| Formula | Case | Functional | Remark | Integrated absorption intensity A gained per cell, as for one IR line of equal height [km/mol] |
|---|---|---|---|---|
| otherwise H-covered Ge(001)-2×1, with its top layer of Si | gain peak (mostly the antisymmetric stretch of H bonded to two Si) in the infrared difference spectrum (after less before, reacting groups only, field normal to the surface, 20 cm-1 line width) of the step Cl* + H* → HCl(g) (with both atoms from the first of two neighbouring top atoms that aren't dimerised (SiH-Cl and SiH-H); each site atom also has an outer H), 2.6 nm² cell | r2SCAN+rVV10 | not checked against measurements; this method's intensities are noisy on Si and Ge, and weak ones by twofold or more; the product may have lower forms | 1.9 |